MnNbTe5 (P21/m)
functional: r2SCAN+rVV10
net magnetic moment of the monolayer: 3.79 μB per formula unit
overall nucleus-to-nucleus thickness of the 2D sheet: 8.34 angstrom
relaxation strain of the exfoliated layer: -0.7 %
repeat distance per layer in the bulk: 9.06 angstrom
distance of closest approach between atoms of different layers: 3.77 angstrom

monoclinic V3Te4Se2 (C2/m)
functional: r2SCAN+rVV10
net magnetic moment of the monolayer: 4.6 μB per formula unit
overall nucleus-to-nucleus thickness of the 2D sheet: 3.61 angstrom
repeat distance per layer in the bulk: 6.19 angstrom
distance of closest approach between atoms of different layers: 3.56 angstrom

monoclinic CoPtS4 (P2/m)
functional: r2SCAN+rVV10
net magnetic moment of the monolayer: 1 μB per formula unit
overall nucleus-to-nucleus thickness of the 2D sheet: 2.54 angstrom
repeat distance per layer in the bulk: 4.75 angstrom
distance of closest approach between atoms of different layers: 3.03 angstrom